r2SCAN+U run on GaMoF6 (R-3) finished: maximum phonon frequency = 643 cm^-1, highest Γ-point LO phonon wavenumber = 643 cm^-1, average phonon frequency ⟨ω⟩ = 303 cm^-1, Debye temperature from the first moment of the phonon density of states = 581 K, largest frequency gap in the phonon band structure = 33 cm^-1, energy of zero-point lattice vibrations = 56.3 meV/atom
r²SCAN run on rhombohedral sodium rhodium nitrite (R-3m, no. 166) finished: ε_inf = 2.93, ionic dielectric constant ε_ion = 2.55, optical refractive index = 1.71, optical birefringence = 0.123, reflectivity below the band gap = 0.069, α_el = 25.0 Å³ per formula unit
HSE06 + SOC run on tetragonal CdSiN2 (I-42d, no. 122), p-type carriers finished: S at carrier concentration 1e+18 cm⁻³ and T = 300 K = 619 uV/K, S at carrier concentration 1e+19 cm⁻³ and T = 300 K = 422 uV/K, S at carrier concentration 1e+20 cm⁻³ and T = 300 K = 234 uV/K, S at carrier concentration 1e+21 cm⁻³ and T = 300 K = 108 uV/K
r²SCAN run on monoclinic yttrium(III) phosphate (P21/c, no. 14), at 600 K finished: median free path of the heat carriers = 5.4 nm, median speed of heat-carrying phonons = 3.2 km/s, median relaxation time of heat-carrying phonons = 1.7 ps